Computed values

LAK on r2SCAN geometries run on amorphous InGaZnO4, In atom (bonded to 5 O; 3.36 Å from the defect) at interstitial H (charge +1; as a hydroxyl; nearest metals Ga at 2.3 Å, Zn at 2.5 Å, Zn at 2.5 Å, In at 2.6 Å and Zn at 2.7 Å) (remark: such values missed their lab check, which had only other elements; a learned potential made the glass) finished: ¹¹⁵In quadrupolar coupling constant C_Q = 229 MHz